First-principles data

crystal; symmetry; system; theory; result
Pd3In; Pmm2; on the lattice of Pd3Ag; GGA-PBEsol; "average nearest-neighbor distance 2.735 angstrom; average In-site bond length (12 nearest neighbors) 2.776 angstrom"
ScTaO4; I-4m2; -2.25% uniaxial strain along [001], other dimensions held; r²SCAN; "average nearest-neighbor distance 1.985 angstrom; shortest center-to-vertex distance in the Sc coordination polyhedron 2.042 angstrom; longest Sc bond length in the first coordination shell 2.211 angstrom"
Au4SnSiBi4; Pm; +1.5% biaxial strain in the (001) plane, other dimensions held; GGA-PBEsol; "average nearest-neighbor distance 2.708 angstrom; shortest center-to-vertex distance in the Si coordination polyhedron 2.408 angstrom; longest Si bond length in the first coordination shell 2.517 angstrom"
Sr2LuSbO6; C2/m; on the lattice of Sr2LuBiO6; r²SCAN; "average nearest-neighbor distance 2.152 angstrom; average Sb-site bond length (6 nearest neighbors) 2.014 angstrom"